Simulation summary

## orthorhombic Ag<sub>2</sub>HgGeS<sub>2</sub>Te<sub>2</sub> [Fmm2, no. 42]
SevenNet-0 (machine-learned potential) results
remark: doubtful: it relaxed to a cell whose proportions differ from the given one's by over 8%
energy of formation: -0.17 eV per atom

## orthorhombic SrCa<sub>2</sub>Te<sub>3</sub> [Immm, no. 71]
SCAN+rVV10 results
remark: doubtful: it includes the strain energy of another functional's geometry
energy of formation: -1.87 eV per atom

## MgTi4InN2 [P-6m2]
HSE06 results
remark: doubtful: it includes the strain energy of another functional's geometry
energy of formation: -1.08 eV per atom

## Ni8CuAg5 [Amm2]
MACE-MPA-0 (machine-learned potential) results
energy of formation: 0.17 eV per atom